Within DFT (LDA), monoclinic Hf0.5Zr0.5O2, space group P21/c, with Ti substituted on 6.25% of the cation sublattice (coherent with the (001) plane of the polar phase at -3% biaxial strain, in its own most stable orientation, one SQS supercell (Hf15Zr15Ti2O64)) (remark: not checked against measurements) is found to have a ΔE relative to the polar Pca2_1 film of -40.1 meV per formula unit.
Within HSE06 on r²SCAN+rVV10 geometries, Ca-doped antipolar orthorhombic Pbca HfO2 with 3.12% Ca on the cation sites and 1.56% charge-compensating O vacancies on the O sites (coherent with the (001) plane of the polar phase at -1% biaxial strain, in its own most stable orientation, one SQS supercell (Hf31CaO63)) (remark: not checked against measurements) is found to have a ΔE relative to the polar Pca2_1 film of -19.9 meV per formula unit.